Calculated properties

Formula; Symmetry; Case; Method; N(E) within ~0.4 eV of E_F [states/eV per atom]
Zr₄Ru₇Ge₆; Im-3m, No. 229; Ge-site Pb, 1-in-12 replacement; vdW-DF3-opt2; 0.588
RuAgO3; Pmmm; neutral Ag vacancy, 30-atom cell; HISS; 0.208